First-principles data

When Al$_2$InP$_3$ (Imm2) (P = 4 GPa) is calculated with DFT-HSE06, the computed VBM–CBM gap is 2.2 eV.
When HfSnO4 (Pnc2) is calculated with DFT-HSE06, the computed VBM–CBM gap is 4.8 eV.
When Ti$_2$ZrHfN$_2$ (Pm) is calculated with WC, the computed VBM–CBM gap is 0.0 eV.
We ran evGW0@r²SCAN on MgHgCd$_2$Se$_4$ (Pmm2) and found that its computed VBM–CBM gap is 1.5 eV.
We ran N12 on rock-salt aluminum nitride and found that its computed VBM–CBM gap is 5.0 eV. Experiment gives AlN (2H, P63mc) a band gap of 6.2 eV (300 K).
When AlGaPSb (Pmm2) ((010) biaxial strain, ε = +1%) is calculated with WC (remark: doubtful: the gap is so narrow that the bands may be crossed or inverted), the computed VBM–CBM gap is 0.1 eV.
When GaLa$_2$Si$_2$Ge (P$\bar{6}$m2) (using the La$_2$GaAl$_2$Ge cell parameters) is calculated with MS1, the computed VBM–CBM gap is 0.0 eV.
When Zn$_2$CsBO$_3$Cl$_2$ (R32) ((0001) biaxial strain, ε = -1.5%) is calculated with RS-DDH, the computed VBM–CBM gap is 7.6 eV.